rhombohedral ScVO3 [R-3, #148], (10-11) surface plane, 8.5 Å film | GGA-PBEsol | surface energy: 1.77 J/m²
trigonal CaZn2Bi2 [P-3m1, #164] | HSE | density of states within about 0.2 eV of the Fermi level: 0.032 states/eV per atom
monoclinic AlCu [P21/m, #11], (010) surface plane, 8.0 Å film | r²SCAN | mean distance to the nearest neighbour: 2.493 Å | distance between the film's outermost nuclei: 6.104 Å | shortest distance between two atoms: 2.405 Å
monoclinic SrSc2Te4 [P21/m, #11], chlorine replacing tellurium (ClTe) (next to 3 Sc), 1 in 16 | r²SCAN | calculated widest gap near the Fermi level: 0.408 eV | calculated gap between filled and empty levels: 0.000 eV
tetragonal Ti3Ru2Au [P4/mmm, #123] | vdW-DF2 | density of states within about 0.2 eV of the Fermi level: 0.879 states/eV per atom
tetragonal V7Sn [I4/mmm, #139], (100) surface plane, 8.5 Å film | r²SCAN | density of states within about 0.2 eV of the Fermi level: 1.328 states/eV per atom
tetragonal WPd2Ag [P4/mmm, #123], neutral silver antisite on the palladium site (AgPd), 32-atom cell, from the pure elements | GGA-PBEsol | formation energy: 0.93 eV
orthorhombic BaY2NiO5 [Immm, #71], (100) surface plane, 7.5 Å film | GGA-PBEsol (remark: not the ground state) | surface energy: 1.21 J/m²
tetragonal NaLi2AgI4 [I-42m, #121] | GGA-PBEsol | formation energy: -1.11 eV per atom
NbMo2 [P-3m1], (10-10) surface, 3.9 Å film | PET-MAD-S 1.6 (machine-learned potential) | surface energy: 2.84 J/m²
orthorhombic ordered HfTa2Si1.5Ge0.5 [Amm2, #38] | PET-MAD-S 1.6 (machine-learned potential) | volume: 16.5 Å³ per atom
tetragonal Ta3W2Ru [P4/mmm, #123] | GGA-PBEsol | bulk modulus: 269 GPa
Al3GaTeSeS2 [Cm] | rev-vdW-DF2 | formation energy: -0.72 eV per atom
Ag2Cr2TiSe6 [P-31m], (10-10) surface, 5.4 Å film | PBEsol+DMFT | largest lasting moment of a d shell in the paramagnet: 2.258 μB | largest instantaneous moment of a d shell: 2.835 μB
orthorhombic TaNiSi [Pnma, #62], (100) surface plane, 9.2 Å film | GGA-PBEsol | surface energy: 3.23 J/m²
Sc2S3 [R-3c], (10-10) surface, 7.4 Å film | r2SCAN+rVV10 | ionization potential: 6.60 eV